Compound  Space group  Method  Result
Sr<sub>2</sub>ZrTiO<sub>6</sub>  I4/m, tetragonal  DFT (PBEsol)  lowest optical phonon at the zone centre (negative if imaginary) -31.82 cm⁻¹; mean electronic relative permittivity 5.384; long-wavelength refractive index (mean over directions) 2.320; birefringence (extraordinary less ordinary index) 0.019
GaAlNP  R3m, rhombohedral  DFT (PBE)  lowest optical phonon at the zone centre (negative if imaginary) 117.5 cm⁻¹